Calculated properties

Co5Al2SiB2 [P4/mbm] | r²SCAN | nearest-neighbour Co–B distance: 2.00 angstrom | nearest-neighbour Co–Si distance: 2.33 angstrom | nearest-neighbour Al–B distance: 2.40 angstrom